[PBEsol barriers and modes in the five-frequency model] Sb in Ag at 285 °C and +0.6 GPa (remark: positive pressure is hydrostatic tension): log10 of the solute's D in cm²/s = -15.61